S in place of N at the interface of In0.25Ga0.75N on GaN(0001), 2.85×10¹⁴ per cm² by r²SCAN → ΔE_seg (GaN bulk → interface) -0.49 eV, ΔE_seg (In₀.₂₅Ga₀.₇₅N bulk → interface) -0.14 eV, partitioning energy (bulk In₀.₂₅Ga₀.₇₅N minus bulk GaN) -0.35 eV